Ge₂N₂O [No. 139]; PET-OMAD-S (machine-learned potential) (remark: doubtful: the cell is unstable against strain in DFT); second-order elastic constant C11: 202.1 GPa; second-order elastic constant C12: 235.8 GPa; second-order elastic constant C13: 69.13 GPa; second-order elastic constant C33: 344.9 GPa; second-order elastic constant C44: 46.71 GPa
ZrCuAg [No. 107]; PET-OMAD-S (machine-learned potential); second-order elastic constant C11: 126.8 GPa; second-order elastic constant C12: 132.6 GPa; second-order elastic constant C13: 109.0 GPa; second-order elastic constant C33: 181.1 GPa; second-order elastic constant C44: 57.91 GPa
Y₂Cl₃I₃ [No. 174]; DFT-PBEsol (remark: doubtful: the cell is unstable against strain in DFT); second-order elastic constant C11: -5.36 GPa; second-order elastic constant C12: 27.14 GPa; second-order elastic constant C13: 25.89 GPa; second-order elastic constant C33: 79.05 GPa; second-order elastic constant C44: 24.59 GPa
WNi₃Ga₂ [No. 123]; SevenNet-0 (machine-learned potential) (remark: doubtful: it relaxed to a cell whose proportions differ from the given one's by over 8%); second-order elastic constant C11: 181.6 GPa; second-order elastic constant C12: 186.3 GPa; second-order elastic constant C13: 175.2 GPa; second-order elastic constant C33: 197.1 GPa; second-order elastic constant C44: 91.84 GPa
YV₂Ga₂ [No. 139]; SevenNet-0 (machine-learned potential); second-order elastic constant C11: 85.45 GPa; second-order elastic constant C12: 86.81 GPa; second-order elastic constant C13: 84.29 GPa; second-order elastic constant C33: 179.7 GPa; second-order elastic constant C44: 30.61 GPa
AgGaO2 [I-42d]; DFT-PBEsol (remark: doubtful: the cell is unstable against strain in DFT); second-order elastic constant C11: 125.3 GPa; second-order elastic constant C12: 145.2 GPa; second-order elastic constant C13: 104.6 GPa; second-order elastic constant C33: 113.8 GPa; second-order elastic constant C44: -26.31 GPa
NaRbSe [No. 129]; vdW-DF-cx; second-order elastic constant C11: 25.15 GPa; second-order elastic constant C12: 6.22 GPa; second-order elastic constant C13: 10.73 GPa; second-order elastic constant C33: 54.91 GPa; second-order elastic constant C44: -45.46 GPa
Ga2At3 [I41/amd]; PET-MAD-S 1.6 (machine-learned potential); second-order elastic constant C11: 40.81 GPa; second-order elastic constant C12: 14.71 GPa; second-order elastic constant C13: 13.19 GPa; second-order elastic constant C33: 38.06 GPa; second-order elastic constant C44: -15.67 GPa
K2LiAs [R3m]; DFT-PBEsol; second-order elastic constant C11: 40.03 GPa; second-order elastic constant C13: 6.52 GPa; second-order elastic constant C33: 7.20 GPa
Ni₂AuCu₃ [No. 123]; optPBE-vdW; second-order elastic constant C11: 147.4 GPa; second-order elastic constant C12: 151.9 GPa; second-order elastic constant C13: 138.1 GPa; second-order elastic constant C33: 171.6 GPa; second-order elastic constant C44: 89.91 GPa
LiBeP [No. 187]; PET-OMat-S (machine-learned potential) (remark: doubtful: it relaxed to a cell whose proportions differ from the given one's by over 8%); second-order elastic constant C11: -161.1 GPa; second-order elastic constant C12: 347.0 GPa; second-order elastic constant C13: 25.45 GPa; second-order elastic constant C33: 144.5 GPa; second-order elastic constant C44: -35.10 GPa
Cu₃Ir₄Sn₂ [No. 164]; MACE-MPA-0 (machine-learned potential); second-order elastic constant C11: 308.1 GPa; second-order elastic constant C12: 180.7 GPa; second-order elastic constant C13: 147.0 GPa; second-order elastic constant C33: 302.8 GPa; second-order elastic constant C44: 23.22 GPa
K₂CdSnS₄ [No. 82]; optB88-vdW (remark: doubtful: the cell is unstable against strain in DFT); second-order elastic constant C11: 58.57 GPa; second-order elastic constant C12: 22.15 GPa; second-order elastic constant C13: 19.05 GPa; second-order elastic constant C33: 21.86 GPa; second-order elastic constant C44: 9.77 GPa
TiMo₂Ga [No. 123]; DFT-PBEsol (remark: doubtful: the cell is unstable against strain in DFT); second-order elastic constant C11: 233.4 GPa; second-order elastic constant C12: 254.8 GPa; second-order elastic constant C13: 133.2 GPa; second-order elastic constant C33: 293.4 GPa; second-order elastic constant C44: 78.33 GPa
KNaRbIrH₆ [No. 216]; DFT-PBEsol (remark: doubtful: the cell is unstable against strain in DFT); second-order elastic constant C11: 71.97 GPa; second-order elastic constant C12: 8.26 GPa; second-order elastic constant C44: -42.17 GPa
In₂Ge₂S₇ [No. 227]; MACE-MPA-0 (machine-learned potential); second-order elastic constant C11: 97.12 GPa; second-order elastic constant C12: 44.05 GPa; second-order elastic constant C44: -2.29 GPa